Calculated properties

DD-RSH-CAM run on polar orthorhombic zirconium(IV) oxide, W_Zr (remark: spin-orbit coupling matters here, and is left out; less sure for a partly filled d or f shell; the carriers may be the host's own; a charge may not be stable) finished: transition level above valence band (-3/-4) = 6.01 eV, transition level below conduction band (-3/-4) = 0.46 eV
DFT-PBEsol run on rock-salt AlN doped with 16.7 at.% B (cation basis), fully relaxed, single Al₄₀B₈N₄₈ SQS (remark: not checked against measurements) finished: lattice constant a = 4.050 Å
TASK run on V_O + H near the interface of a-Al₂O₃ on bixbyite In₂O₃(001), 7.3 Å away from interface 1, within the bixbyite In₂O₃ (remark: one site in one model; shallow levels aren't counted; the passivant doesn't stay bonded at the defect; its depth differs with its charge) finished: stable charge with the Fermi level at the VBM of bixbyite In2O3 = 3 e, stable charge with the Fermi level at the CBM of bixbyite In2O3 = 1 e
ωB97M(2)//PBE0-D3(BJ) run on gas-phase reaction AlH2(iPr) → AlH2 + iPr (remark: not checked against measurements) finished: bond dissociation enthalpy at 298 K = 304.6 kJ/mol
optB88-vdW//r2SCAN+rVV10 run on clean Ru(0001), reaction Ru(cymene)(chd) → C16H21Ru* + H* (by C-H scission; Ru(cymene)(chd) = (1,3-cyclohexadiene)(p-cymene)ruthenium) at a full inhibitor layer of acetylacetone (enol) (bound by Hacac → C5H7O2* + ½ H2; 2.5 per nm²), less one molecule per cell,, supercell area of 1.57 nm² (remark: not checked against measurements; a spectator ligand has slipped on or left its metal; other bonds change too) finished: reaction energy (from the separated reactants to the adsorbed products) = -0.68 eV
ωB97M(2) with measured sublimation enthalpies run on reaction 3 AlH3(N(CH3)3)(g) + MoF6(g) → Mo(s) + 3 AlHF2(g) + 3 N(CH3)3(g) + 3 H2(g) (remark: the same calculation in ωB97M-V missed its lab check) finished: reaction enthalpy at 298 K = -6.60 eV
r2SCAN with a full core hole run on amorphous Ga2O3, O atom (neighbours Ga at 1.85 Å (which has 4 O), Ga at 1.86 Å (4 O), Ga at 1.88 Å (4 O)), defect-free, quenched sample 2, 1 eV broadening, energy scale calibrated to ZnO's measured peak (remark: such values missed their lab check; a learned potential made the glass) finished: onset of the O K-edge absorption (where the cross-section reaches 0.25 Mb) = 533.24 eV, centroid of the O K-edge absorption (over 528 to 548 eV) = 539.14 eV, peak energy of the O K-edge absorption (1st of 3 peaks) = 534.5 eV, peak energy of the O K-edge absorption (2nd of 3 peaks) = 537.9 eV, peak energy of the O K-edge absorption (3rd of 3 peaks) = 539.9 eV
scalar-relativistic r2SCAN run on two-atom system of uncharged Ar and Hf in free space, lowest state found, V(r)/(Z_1Z_2e²/4πε_0r) (remark: not checked against measurements; lacks spin-orbit coupling, which matters here) finished: screening function (1 Å apart) = 0.00753, screening function (1.1 Å apart) = 0.00550, screening function (1.2 Å apart) = 0.00401, screening function (1.3 Å apart) = 0.00295, screening function (1.4 Å apart) = 0.00219, screening function (1.5 Å apart) = 0.00162